DFT results

luzonite-type Ga₃InP₄ by evGW@r2SCAN => theoretical band-gap energy 2.24 eV
Ca₂SF₂ (space group P3̄m1, no. 164) by DD-r2SCANH => theoretical band-gap energy 5.91 eV
BiSb₃S₆ (space group Pm, no. 6) by PBE0-1/3 => theoretical band-gap energy 1.97 eV
CdPbTeO6 (space group P312) by DFT (r2SCAN) => theoretical band-gap energy 1.20 eV